Calculated properties

When UZr<sub>2</sub>Nb<sub>2</sub> (R-3m) is calculated with DFT (PBE), the calculated band gap is 0.00 eV. We ran DFT (PBE) on CsRa<sub>2</sub>Br<sub>5</sub> (I4/mcm) and found that its calculated band gap is 4.19 eV. When LuAgTe2 (P-3m1) is calculated with r2SCAN+rVV10, the calculated band gap is 0.92 eV. When CoPO4·H2O (P-1) is calculated with r2SCAN+U, the calculated band gap is 1.26 eV.